Computed values

P at the Σ13 symmetric tilt grain boundary of bcc Mo with boundary plane (431) and tilt axis [-111] (one segregated atom for every 1.01 nm² of boundary) was studied in RPBE (remark: the same calculation in r2SCAN missed its lab check), where its ΔE_seg for the most stable segregation site, bulk Mo substitutional reference (negative = attractive) equals -1.38 eV.